First-principles data

* Mo4C3 (I4/mmm): DFT (PBEsol) mean atomic volume 11.1 Å3/atom
* Mg5STe4 (R3m): DFT (PBEsol) directional harmonic mean hole mass ⟨1/mh*⟩⁻¹ 0.474 m_0, G_Hill 12.22 GPa, VRH Young's modulus 33.15 GPa, C11 57.70 GPa, C12 29.30 GPa
* ordered LiHgP0.5Sb0.5 (R3m), uniaxial [1-100] strain of -1.5%: hybrid DFT (HSE06) mean atomic volume 21.7 Å3/atom
* Zr4PtCu (I422): WC (remark: doubtful: it includes the strain energy of another functional's geometry) E_f -0.47 eV/atom
* In3NAsSb (P3m1), uniaxial [1-100] strain of +1%: DFT (PBEsol) (remark: doubtful) electron-phonon resistivity at 300 K 113.4 μΩ cm
* CaYGaSi (Amm2): DFT (PBEsol) density of states within about 0.2 eV of the Fermi energy 0.661 states/eV per atom, G_Hill 45.81 GPa, VRH Young's modulus 111.4 GPa, free-carrier plasma energy averaged over all directions 2.760 eV, ρ × λ (directional average) 19.57 10⁻¹⁶ Ω m², Voigt-Reuss-Hill Poisson ratio ν_VRH 0.216
* ScPd2Ga (P4/mmm): hybrid DFT (HSE06) computed band-gap energy 0.00 eV
* TaSn (P213): DFT (PBEsol) bulk modulus 158 GPa
* W2MnCr3 (Amm2): MS1 computed band-gap energy 0.00 eV
* Be4ZnSe5 (I-4m2): PBEsol+U electron effective mass 0.38 m_0
* WPt2Cu (P4/mmm): DFT (PBEsol) mean atomic volume 14.2 Å3/atom
* Be4SO3 (Amm2), (001) in-plane biaxial strain of -1%: SevenNet-0 (machine-learned potential) mean atomic volume 8.7 Å3/atom